1. Sc2Pt2Sn in Immm: r2SCAN formation energy per atom -1.1 eV per atom
2. RhSn in Pm-3m: r2SCAN formation energy per atom -0.3 eV per atom
3. KCdP in Pnma: HSEsol formation energy per atom -0.4 eV per atom
4. K2RhS2 in Immm: HSE06 formation energy per atom -1.0 eV per atom
5. NaLi2Zn3P3 in R3m: r2SCAN formation energy per atom -0.6 eV per atom
6. BaMn5O6 in C2: r2SCAN+U formation energy per atom -2.1 eV per atom
7. Ti3OS in Cmcm: PBE formation energy per atom -1.6 eV per atom
8. Y3FePd2Al3 in P-62m: r2SCAN formation energy per atom -0.7 eV per atom
9. L10 NiZn: r2SCAN formation energy per atom -0.2 eV per atom
10. K2FeCl5 in P4/mmm: r2SCAN+U formation energy per atom -1.7 eV per atom
11. HoS in Fm-3m: r2SCAN+rVV10 formation energy per atom -2.3 eV per atom
12. KOH·4H2O in Cm: r2SCAN+rVV10 formation energy per atom -1.2 eV per atom
13. Gd2Co6Ni11 in R-3m: PBE formation energy per atom -0.1 eV per atom
14. HfRhSn in P-62m: r2SCAN formation energy per atom -0.8 eV per atom
15. VF4 in I4_1md: r2SCAN+U formation energy per atom -3.0 eV per atom; vs experiment: VF4 (P21/c): formation enthalpy = -1403 kJ/mol
16. LuPtSn in P-62m: PBE formation energy per atom -1.0 eV per atom
17. Ag2PdBr6 in R-3: rev-vdW-DF2 formation energy per atom -0.3 eV per atom
18. NaMnFeF7 in C2/c: r2SCAN+U formation energy per atom -2.7 eV per atom
19. KNbSiO5 in P-3m1: r2SCAN formation energy per atom -2.8 eV per atom
20. Ca5Ni9Sn2B2 in P-6m2: r2SCAN formation energy per atom -0.3 eV per atom
21. Ta2Co3Si in P6_3/mmc: r2SCAN formation energy per atom -0.4 eV per atom
22. BaSrZrO4 in C2/m: r2SCAN formation energy per atom -3.4 eV per atom
23. Ba4Cd3O4S3 in P63mc: r2SCAN formation energy per atom -2.0 eV per atom
24. CsPSO6 in P1: r2SCAN+rVV10 formation energy per atom -1.9 eV per atom
25. NbTe2 in R-3m: r2SCAN+rVV10 formation energy per atom -0.5 eV per atom
26. Sr3FeOsO7 in I4mm: r2SCAN+U formation energy per atom -2.4 eV per atom
27. Li5CoCl8 in Immm: r2SCAN+U formation energy per atom -1.7 eV per atom
28. SbSBr in Pnma: r2SCAN+rVV10 formation energy per atom -0.5 eV per atom
29. YPdAu4 in R3m: r2SCAN formation energy per atom -0.6 eV per atom
30. ZnCoCrO4 in P-4m2: r2SCAN+U formation energy per atom -1.8 eV per atom
31. La2SnSe3 in P-4m2: HSEsol formation energy per atom -1.8 eV per atom
32. ScTi2CuB5 in Cmcm: r2SCAN formation energy per atom -0.9 eV per atom